Calculated properties

Q: What does r2SCAN+D3(BJ) give for triclinic C6H12Te2 (#2)?
A: The mean atomic volume is 11.3 Å3/atom.

Q: What does TPSS give for trigonal Al6NP4As (#156) (remark: doubtful: it includes the strain energy of another functional's geometry)?
A: The E_form is -0.57 eV atom⁻¹.

Task: estimate the PBEsol result for PdPtNiTe6 (P312).
Answer: density of electronic states g(E) within roughly 0.2 eV on either side of the Fermi level 0.460 states/eV per atom

Q: What does r2SCAN give for rhombohedral Ti2ScN (#166) (at the lattice parameters of Ti2GaN)?
A: The Debye temperature ΘD from the average sound velocity is 534.4 K.

Q: What does r2SCAN give for trigonal Sr2CdZnO2Se2 (#156)?
A: The incompressibility is 60 GPa.

Q: What does PBEsol give for orthorhombic Ir4SiGe (#31)?
A: The Debye temperature ΘD from the average sound velocity is 347.5 K.

Q: What does r2SCAN give for rhombohedral Ba3ZnSe4 (#167)?
A: The mean atomic volume is 32.8 Å3/atom.

Task: estimate the MACE-MPA-0 (machine-learned potential) result for Mg3Sn3Se2Te4 (C2/m) (+3% uniaxial strain along [001]).
Answer: ΔE vs. the undeformed cell 3.272 meV/atom and axial stress under uniaxial loading (tensile positive) 1.186 GPa